## InGeSb [#198]
HSE06 results
density of states within about 0.4 eV of the Fermi energy: 0.524 states/eV per atom

## niobium tin sulfide (NbSn3S8) [#164], at 2 GPa
mBEEF results
density of states within about 0.4 eV of the Fermi energy: 0.289 states/eV per atom

## NiTaO4 [F222], on the lattice of FeTaO4
AM05 results
density of states within about 0.4 eV of the Fermi energy: 0.472 states/eV per atom
largest single-site spin moment (m_max): 0.779 μB

## Co4Pt2Ni2Al3Si [#42]
r²SCAN results
remark: doubtful: the cell isn't fully relaxed
density of states within about 0.4 eV of the Fermi energy: 0.635 states/eV per atom
degree of spin polarisation around E_F: -42.60 %
largest single-site spin moment (m_max): 1.544 μB

## intermetallic Mg2ScAg3 [#123]
HSE12s results
density of states within about 0.4 eV of the Fermi energy: 0.387 states/eV per atom

## strontium gold bismuth antimonide (Sr2Au2BiSb) [#115]
PBEsol results
density of states within about 0.4 eV of the Fermi energy: 0.129 states/eV per atom
maximum phonon frequency at Γ (simulation cell): 149.5 cm^-1
mixing energy relative to SrAuBi and SrAuSb in the F-43m structure: 1.711 meV atom⁻¹

## ordered Pd4AuAl0.5In0.5 [#2]
SG4 results
density of states within about 0.4 eV of the Fermi energy: 0.638 states/eV per atom

## calcium nickel sulfide (CaNi4S8) [#166]
r²SCAN results
density of states within about 0.4 eV of the Fermi energy: 0.734 states/eV per atom
maximum phonon frequency at Γ (simulation cell): 358.1 cm^-1

## zirconium hafnium niobium nitride (Zr3Hf2NbN6) [#156], on the lattice of Zr3Ti2NbN6
r²SCAN+SOC results
density of states within about 0.4 eV of the Fermi energy: 0.309 states/eV per atom

## calcium magnesium titanium oxide (CaMgTi4O8) [#38]
r²SCAN results
density of states within about 0.4 eV of the Fermi energy: 0.429 states/eV per atom
maximum phonon frequency at Γ (simulation cell): 599.7 cm^-1
mixing energy relative to CaTi2O4 and MgTi2O4 in the Cmcm structure: 11.86 meV atom⁻¹

## titanium zinc silicide (TiZn2Si) [#12]
r²SCAN+D3(BJ)-ATM results
density of states within about 0.4 eV of the Fermi energy: 0.306 states/eV per atom

## ordered Ta0.5Nb0.5PtPd4 [#12], +1.5% uniaxial strain along [100]
PBEsol results
density of states within about 0.4 eV of the Fermi energy: 0.652 states/eV per atom
strain energy per atom: 1.852 meV atom⁻¹
σ (uniaxial, tension positive): 2.608 GPa